Calculated properties

| Crystal | Space group | System | Functional | Remark | Result |
|---|---|---|---|---|---|
| Ba<sub>2</sub>ZnCu | P4/mmm, tetragonal | - | r²SCAN+D3(BJ) | - | electronic DOS in a window of about ±0.2 eV centered on the Fermi energy 1.071 states/eV per atom |
| Mn<sub>3</sub>Pb | P6<sub>3</sub>/mmc, hexagonal | - | HISS | - | electronic DOS in a window of about ±0.2 eV centered on the Fermi energy 0.497 states/eV per atom; spin polarization near the Fermi level -33.48 %; largest local spin magnetic moment μ<sub>spin</sub> 4.628 μ_B |
| MgTi<sub>5</sub> | P-6m2, hexagonal | - | r²SCAN-L | - | electronic DOS in a window of about ±0.2 eV centered on the Fermi energy 0.978 states/eV per atom |
| AgInTe<sub>2</sub> | R-3m, rhombohedral | on the lattice of AgBiTe2 | GGA-PBEsol | doubtful | electronic DOS in a window of about ±0.2 eV centered on the Fermi energy 0.555 states/eV per atom |
| Ta<sub>5</sub>V | Cmmm, orthorhombic | +2.25% biaxial strain in the (010) plane | DFT-LDA | - | electronic DOS in a window of about ±0.2 eV centered on the Fermi energy 1.534 states/eV per atom |
| MnCuGa | P6<sub>3</sub>/mmc, hexagonal | +0.8% biaxial strain in the (11-20) plane | HSEsol | - | electronic DOS in a window of about ±0.2 eV centered on the Fermi energy 0.318 states/eV per atom; spin polarization near the Fermi level -37.76 %; largest local spin magnetic moment μ<sub>spin</sub> 4.165 μ_B |
| Pd6GeSi2 | P-62m | - | HSE | - | electronic DOS in a window of about ±0.2 eV centered on the Fermi energy 0.157 states/eV per atom |
| AuIn | Pm-3m, cubic | - | WC | - | electronic DOS in a window of about ±0.2 eV centered on the Fermi energy 0.419 states/eV per atom; mean carrier speed at the Fermi energy 11.18 10⁵ m/s |
| CaC2-type YC<sub>2</sub> | - | +2% biaxial strain in the (001) plane | WC+SOC | - | electronic DOS in a window of about ±0.2 eV centered on the Fermi energy 0.266 states/eV per atom; mean carrier speed at the Fermi energy 9.099 10⁵ m/s |
| HfRhSi<sub>2</sub> | Pmn2<sub>1</sub>, orthorhombic | - | AM05 | - | electronic DOS in a window of about ±0.2 eV centered on the Fermi energy 0.378 states/eV per atom |
| NiPt5Fe2 | I4/mmm | -1.2% biaxial strain in the (001) plane | GGA-PBEsol | - | electronic DOS in a window of about ±0.2 eV centered on the Fermi energy 1.068 states/eV per atom; spin polarization near the Fermi level -53.56 %; largest local spin magnetic moment μ<sub>spin</sub> 3.162 μ_B; strain energy 4.369 meV per atom; average in-plane stress (tensile positive) -4.309 GPa |
| Pt<sub>2</sub>CdB | P-3m1, trigonal | - | mBEEF | doubtful: it relaxed to a cell whose proportions differ from the given one's by over 8% | electronic DOS in a window of about ±0.2 eV centered on the Fermi energy 0.354 states/eV per atom; mean carrier speed at the Fermi energy 6.903 10⁵ m/s |
| HfSnSe<sub>2</sub>Te<sub>2</sub> | C2/m, monoclinic | +2% biaxial strain in the (100) plane | DFT-LDA | - | electronic DOS in a window of about ±0.2 eV centered on the Fermi energy 0.462 states/eV per atom |
| VWMoRu | F-43m, cubic | - | MS2 | - | electronic DOS in a window of about ±0.2 eV centered on the Fermi energy 0.928 states/eV per atom; mean carrier speed at the Fermi energy 3.480 10⁵ m/s |
| SrAuZn<sub>2</sub>Ga | Imm2, orthorhombic | on the lattice of SrCuZn2Ga | r²SCAN | - | electronic DOS in a window of about ±0.2 eV centered on the Fermi energy 0.432 states/eV per atom; directionally averaged bare plasma frequency 5.733 eV; orientationally averaged ρλ figure of merit 12.20 10⁻¹⁶ Ω m² |
| In<sub>2</sub>At<sub>3</sub> | I4<sub>1</sub>/amd, tetragonal | - | HSE | doubtful: the k-mesh, or the interpolation on it, may be too coarse | electronic DOS in a window of about ±0.2 eV centered on the Fermi energy 0.129 states/eV per atom |
| Sn<sub>4</sub>BN<sub>3</sub> | Pm-3m, cubic | - | GGA-PBEsol | - | electronic DOS in a window of about ±0.2 eV centered on the Fermi energy 0.203 states/eV per atom; shear modulus (VRH average) 87.62 GPa; VRH Young's modulus 220.1 GPa; elastic constant C<sub>11</sub> 246.2 GPa; elastic constant C<sub>12</sub> 102.5 GPa; elastic constant C<sub>44</sub> 100.1 GPa |
| ordered In<sub>0.5</sub>Al<sub>0.5</sub> | C2/m, monoclinic | - | GGA-PBEsol | - | electronic DOS in a window of about ±0.2 eV centered on the Fermi energy 0.424 states/eV per atom; mean carrier speed at the Fermi energy 13.82 10⁵ m/s; directionally averaged bare plasma frequency 11.50 eV; orientationally averaged ρλ figure of merit 5.956 10⁻¹⁶ Ω m² |
| BaAu<sub>2</sub>Sn<sub>2</sub> | I4/mmm, tetragonal | +4.5% shear strain between [110] and [001] | HSE | - | electronic DOS in a window of about ±0.2 eV centered on the Fermi energy 0.389 states/eV per atom; strain energy 4.724 meV per atom; shear stress component 1.321 GPa |
| PtNiAl<sub>2</sub> | Cm, monoclinic | - | rev-vdW-DF2 | - | electronic DOS in a window of about ±0.2 eV centered on the Fermi energy 0.225 states/eV per atom; mean carrier speed at the Fermi energy 6.615 10⁵ m/s |
| Ag<sub>2</sub>In | Cmcm, orthorhombic | +0.75% biaxial strain in the (001) plane | WC | - | electronic DOS in a window of about ±0.2 eV centered on the Fermi energy 0.270 states/eV per atom |
| Cs2KWF6 | Fm-3m | - | GGA-PBEsol | - | electronic DOS in a window of about ±0.2 eV centered on the Fermi energy 1.609 states/eV per atom |
| TiW | Pmm2 | - | SCAN | doubtful: the average over energy may be far from the value at the Fermi level itself, and can even change the other way | electronic DOS in a window of about ±0.2 eV centered on the Fermi energy 0.788 states/eV per atom |
| L12 PtNi3 | Pm-3m | -1% biaxial strain in the (110) plane | AM05 | - | electronic DOS in a window of about ±0.2 eV centered on the Fermi energy 1.698 states/eV per atom; mean carrier speed at the Fermi energy 2.480 10⁵ m/s; spin polarization near the Fermi level -60.84 %; largest local spin magnetic moment μ<sub>spin</sub> 0.645 μ_B |